{"compound": "Heusler MnRh2Ge", "space_group": "Fm-3m", "method": "RPA@PBEsol", "remark": "doubtful: it includes the strain energy of another functional's geometry", "E_f [eV atom⁻¹]": -0.54}
{"compound": "Ta4Al2CN", "space_group": "P-3m1", "method": "HSE06 hybrid DFT", "remark": "doubtful: it includes the strain energy of another functional's geometry", "E_f [eV atom⁻¹]": -0.69}
{"compound": "CaSn2Bi", "space_group": "P4/mmm", "method": "DFT (PBEsol)", "E_f [eV atom⁻¹]": -0.45}
{"compound": "CdSn3TeSSe2", "space_group": "Amm2", "method": "SevenNet-0 (machine-learned potential)", "E_f [eV atom⁻¹]": -0.40}
{"compound": "ZrTaMo2Ge2", "space_group": "P4mm", "method": "r2SCAN meta-GGA", "E_f [eV atom⁻¹]": -0.36}
{"compound": "Ru2PtNi", "space_group": "Pmm2", "method": "rSCAN", "remark": "doubtful: it includes the strain energy of another functional's geometry", "E_f [eV atom⁻¹]": 0.02}
{"compound": "Nb3Ru4Ag", "space_group": "I4/mmm", "method": "HSE06 hybrid DFT", "E_f [eV atom⁻¹]": -0.31}
{"compound": "Mg2As2S4BrCl", "space_group": "Cm", "method": "vdW-DF3-opt1", "E_f [eV atom⁻¹]": -1.03}
{"compound": "InSbSe2", "space_group": "R-3m", "method": "DFT (PBEsol)", "E_f [eV atom⁻¹]": -0.30}
{"compound": "Pb3Sn2S2Se3", "space_group": "R3m", "method": "PET-OMat-S (machine-learned potential)", "E_f [eV atom⁻¹]": -0.51}
{"compound": "Na2ZnSnSTe3", "space_group": "Cm", "method": "DFT (PBEsol)", "E_f [eV atom⁻¹]": -0.50}
{"compound": "ZrNbAlC", "space_group": "P-3m1", "method": "SevenNet-0 (machine-learned potential)", "E_f [eV atom⁻¹]": -0.60}